{"compound": "amorphous InGaZnO4 of low density (5.24 g/cm³)", "system": "O atom (neighbours Ga at 1.78 Å (which has 2 O), Zn at 1.94 Å (4 O), Zn at 1.96 Å (4 O); 2.9 Å from the defect) at an O vacancy holding one H (charge 0; as H on metal; the missing O was bonded to 2 Ga and 1 Zn; nearest metals Ga at 1.7 Å, Ga at 1.8 Å, Zn at 3.1 Å, Zn at 3.4 Å and In at 3.8 Å)", "method": "LAK on r2SCAN geometries", "remark": "not checked against measurements; a learned potential made the glass; this form is never the stable one in HSE06", "¹⁷O isotropic hyperfine coupling constant [MHz]": -30.9, "smallest-magnitude principal component of the oxygen-17 hyperfine interaction [MHz]": -16.3, "principal ¹⁷O hyperfine coupling constant of intermediate magnitude [MHz]": -16.9, "¹⁷O hyperfine coupling Azz (largest-magnitude principal value) [MHz]": -59.5}